DFT results

1. amorphous InGaZnO4 of low density (5.53 g/cm³), O atom (bonded to 1 In and 2 Ga at 1.85 to 2.20 Å), defect-free, quenched sample 3: DFT (r2SCAN) (remark: such values missed their lab check; a learned potential made the glass) ¹⁷O quadrupolar coupling constant C_Q 5.52 MHz, asymmetry parameter η of the electric field gradient tensor 0.31